[DFT-r2SCAN] Rh2ThGe2 (I4/mmm, no. 139), (1 0 3) surface plane: r2SCAN E_ads(H2, molecular) = -0.16 eV